Calculated properties

Within r2SCANh, Ba2GeO4 (space group #62) is found to have a calculated band gap of 5.9 eV.
Within HSE06, LiMg11HgAu5Al6O24 (space group #2) is found to have a calculated band gap of 2.5 eV.
Within HSE06, ordered Hg0.5Cd0.5O (space group #12) is found to have a calculated band gap of 2.0 eV.
SnMo2O8 (space group C2/m) was studied in HSE06, where its calculated band gap equals 3.9 eV.
ZnSi36C36 (space group #164) was studied in HSE06, where its calculated band gap equals 0.5 eV.
ordered In0.2Ga0.8N (space group #36) was studied in HSE06, where its calculated band gap equals 2.5 eV. Experiment gives In0.2Ga0.8N (alloy, P63mc) a band gap of 2.4 eV (film, 298 K, n-type, corrected for Fermi energy using interpolated electron mass, resonant Raman scattering).
BaPbV2O7 (space group P21/c) was studied in DD-r2SCANH with spin-orbit coupling, where its calculated band gap equals 5.1 eV.
ZnGaSnAs3 (space group C2221) was studied in HSE06, where its calculated band gap equals 0.8 eV.
Pd5As2Se8 (space group #15) was studied in HSE06, where its calculated band gap equals 0.7 eV.
Within G0W0 with spin-orbit coupling, LiGa2SbTe2 (space group I-4m2) is found to have a calculated band gap of 1.2 eV.
Ba6V4SeS15 (space group R3m) was studied in HSE06, where its calculated band gap equals 2.1 eV.
ordered InSe0.25S0.75 (space group #9) was studied in DD-RSH-CAM with spin-orbit coupling, where its calculated band gap equals 2.4 eV.